Calculated properties

Crystal	Symmetry	Case	Functional	Result
Na4GaTiSi2O12P	Cc, monoclinic	-	r²SCAN	computed smallest direct band-gap energy E_g,dir 3.16 eV
lead titanium oxide Pb3TiO5	Pmmn, orthorhombic	-	HSE06	computed smallest direct band-gap energy E_g,dir 3.72 eV; computed E_g (with SOC) 3.20 eV
CsBSe3	P21/c, monoclinic	-	HSE06	computed smallest direct band-gap energy E_g,dir 2.76 eV; computed E_g (with SOC) 2.67 eV
Ca2SbH	P4/nmm, tetragonal	-	HSE06	computed smallest direct band-gap energy E_g,dir 1.84 eV
indium gallium aluminum oxide InGa2AlO6	Cm, monoclinic	-	HSE06	computed smallest direct band-gap energy E_g,dir 4.16 eV; density 5.67 g/cc; energy above the convex hull of competing phases 47 meV per atom
CuAl7W12O48	P1	-	HSE06	computed smallest direct band-gap energy E_g,dir 2.46 eV
GaMg2PN4	Pc, monoclinic	-	HSE06	computed smallest direct band-gap energy E_g,dir 5.23 eV
Bi3Al5O12	Ia-3d	-	HSE06	computed smallest direct band-gap energy E_g,dir 4.59 eV
magnesium hexafluorotitanate	Fm-3m, cubic	spin-unpolarized	PBE0	computed smallest direct band-gap energy E_g,dir 7.74 eV; density 2.71 g/cc
thallium hafnium fluoride Tl2HfF6	P-3m1, trigonal	-	HSE06	computed smallest direct band-gap energy E_g,dir 6.25 eV
lithium zinc aluminum selenide LiZn2AlSe4	I-42m, tetragonal	-	r²SCAN	computed smallest direct band-gap energy E_g,dir 2.60 eV
magnesium zinc sulfide Mg3ZnS4	P-43m, cubic	-	HSE06	computed smallest direct band-gap energy E_g,dir 4.14 eV
MgMo2O10P2	P1, triclinic	-	r2SCAN+U	computed smallest direct band-gap energy E_g,dir 1.33 eV; computed E_g (with SOC) 1.31 eV
Li2Cd2O3	C2/m	-	HSE06	computed smallest direct band-gap energy E_g,dir 1.82 eV
cesium silver zirconium telluride Cs2Ag2ZrTe4	C222, orthorhombic	-	HSE06	computed smallest direct band-gap energy E_g,dir 2.41 eV; computed E_g (with SOC) 2.09 eV; density 5.25 g/cc; energy above the convex hull of competing phases -53 meV per atom
AgHg2O5N	Pnma, orthorhombic	-	HSE06	computed smallest direct band-gap energy E_g,dir 2.01 eV